DFT results

formula & space group & case & method & remark & result \\
\hline
otherwise H-covered Si(110) & - & band of the symmetric C-H stretch of CH3 bonded to Si (one mode per cell) at the reacting site after the step SiH3CH3(g) → SiH2CH3* + H* (at two bonded surface atoms (bare Si and bare Si)), 1.3 nm² cell & r2SCAN+rVV10 & the product may have lower forms & harmonic wavenumber 3021 cm-1; anharmonic wavenumber (Morse estimate) 2893 cm-1; harmonic wavenumber with D in place of H 2169 cm-1 \\
H/Ge(110) (H-capped everywhere but the reacting site) & - & band of the bend of GeH bonded to three Ge (4 modes per cell) at the reacting site before the step H2S(g) → SH* + H* (at two bonded surface atoms (bare Ge and bare Ge)), cell area 1.4 nm² & r2SCAN+rVV10 & - & harmonic wavenumber (intensity-weighted mean) 574 cm-1; harmonic wavenumber with D in place of H 410 cm-1 \\
α-cristobalite SiO2(101) surface with 4.9 single silanol groups per nm² & - & gain peak (mostly the C-O stretch of CO bonded to Mo; the highest in wavenumber of 4 such) in the infrared difference spectrum (after less before, reacting groups only, field normal to the surface, 20 cm-1 line width) of the step Mo(CO)6 → Mo(CO)5* + CO, cell area 1.6 nm² & r2SCAN+rVV10 & such values missed their lab check in r2SCAN+rVV10; the product may have lower forms & harmonic wavenumber 2137 cm-1 \\
4H-SiC & P63mc & O on C's site next to interstitial O, 4H polytype, charge +2, Cs symmetry, local vibrational mode: the highest of 2, an asymmetric C-O-Si stretch & HSE06 at r2SCAN's lattice & - & harmonic wavenumber 1186 cm-1 \\
AlN(10-10), with one NH2 on each top Al and one H on each top N & - & band of the bend of NH bonded to three Al (the higher in wavenumber of 2 such; one mode per cell) at the reacting site before the step N-H* + Hf(NEtMe)4 → N-Hf(NEtMe)3* + HNEtMe, 0.9 nm² cell & DFT (PBEsol) & - & harmonic wavenumber 996 cm-1 \\
clean Ru(0001) & - & band of the skeletal bend at Ru bonded to C and 9 Ru (mixed with the skeletal bend at CH2 bonded to C and three Ru; antisymmetric Ru-C stretch of CH2 bonded to C and three Ru; one mode per cell) at the reacting site before the step Et* + H* → C2H6 (earlier: C2H6 dissociates at a bond to H), cell area 1.0 nm² & DFT (PBEsol) & such values missed their lab check in r2SCAN+rVV10 & harmonic wavenumber 339 cm-1 \\
monoclinic zirconia & - & complex formed by a native oxygen interstitial and a native oxygen interstitial, charge +2, C1 symmetry, local vibrational mode: the 2nd highest of 2 & RPBE at r2SCAN's lattice & its lab check passed, but had no case like this; may lie within the host's longitudinal optical band & harmonic wavenumber 809 cm-1 \\
gaseous ZnH(SH)⁻ & - & doublet, anion of: hydrido(sulfanyl)zinc & ωB97X-D3(BJ) & - & harmonic wavenumber (mode 1 of 6 in ascending order) 283 cm-1; harmonic wavenumber (mode 2 of 6 in ascending order) 314 cm-1; harmonic wavenumber (mode 3 of 6 in ascending order) 393 cm-1; harmonic wavenumber (mode 4 of 6 in ascending order) 584 cm-1; harmonic wavenumber (mode 5 of 6 in ascending order) 1533 cm-1; harmonic wavenumber (mode 6 of 6 in ascending order) 2760 cm-1 \\
wurtzite gallium nitride & P6_3mc, No. 186 & complex formed by hydrogen at an interstitial site and hydrogen at an interstitial site, charge 0, C3v symmetry, local vibrational mode: the 2nd highest of 3, mainly a rattling of the whole H2 molecule, 2-fold degenerate & HSE06 at r2SCAN's lattice & - & harmonic wavenumber 1192 cm-1 \\
monoclinic hafnium oxide & - & complex formed by a native oxygen interstitial and a titanium-on-hafnium substitution, charge 0, at a 3-fold site of O, C1 symmetry, local vibrational mode: the only one, mainly a stretch of O-O & PBEsol at r2SCAN's lattice & its lab check passed, but had no case like this & harmonic wavenumber 888 cm-1 \\
(0001) surface of β-Si3N4 bearing 6.0 NH2 and 6.0 NH per square nanometer & - & band of the symmetric N-H stretch of weakly hydrogen-bonded NH2 bonded to Si (5 modes per cell) at the reacting site before the step Mo(CO)6 → Mo(CO)5* + CO, cell area 1.5 nm² & DFT (PBEsol) & such values missed their lab check in r2SCAN+rVV10 & harmonic wavenumber (intensity-weighted mean) 3366 cm-1 \\
gaseous SnBrI2⁻ & - & singlet, anion of: bromodiiodotin & ωB97X-D3(BJ) & - & harmonic wavenumber (mode 1 of 6 in ascending order) 49 cm-1; harmonic wavenumber (mode 2 of 6 in ascending order) 56 cm-1; harmonic wavenumber (mode 3 of 6 in ascending order) 71 cm-1; harmonic wavenumber (mode 4 of 6 in ascending order) 174 cm-1; harmonic wavenumber (mode 5 of 6 in ascending order) 180 cm-1; harmonic wavenumber (mode 6 of 6 in ascending order) 214 cm-1 \\
α-alumina & - & complex formed by hydrogen at an interstitial site and a silicon-on-aluminum substitution, charge 0, C1 symmetry, local vibrational mode: the 2nd highest of 3, a bend or wag of H across its bond to Si & PBEsol at r2SCAN's lattice & the structure may be metastable in r2SCAN & harmonic wavenumber 1186 cm-1 \\
gaseous FNO⁺ & - & doublet, in loosely held pieces, cation of: nitrosyl fluoride & ωB97X-D3(BJ) & - & harmonic wavenumber (mode 1 of 3 in ascending order) 110 cm-1; harmonic wavenumber (mode 2 of 3 in ascending order) 155 cm-1; harmonic wavenumber (mode 3 of 3 in ascending order) 2515 cm-1 \\
gaseous Pt(CO) & - & name: carbonylplatinum & ωB97X-D3(BJ) & - & harmonic wavenumber (mode 1 of 4 in ascending order) 400 cm-1; harmonic wavenumber (mode 2 of 4 in ascending order) 401 cm-1; harmonic wavenumber (mode 3 of 4 in ascending order) 569 cm-1; harmonic wavenumber (mode 4 of 4 in ascending order) 2160 cm-1 \\
monoclinic IGZO (InGaZnO4) & P2/m, No. 10 & complex formed by a native oxygen interstitial and hydrogen at an interstitial site, Ga and Zn ordered in rows, charge +1, C1 symmetry, local vibrational mode: the 3rd highest of 4, shared by the defect's O and H & HSE06 at r2SCAN's lattice & its lab check passed, but had no case like this & harmonic wavenumber 1069 cm-1 \\